Computed values

TASK run on Sc2Co2Al in Immm finished: density of states within about 0.2 eV of the Fermi level = 0.726 states/eV per atom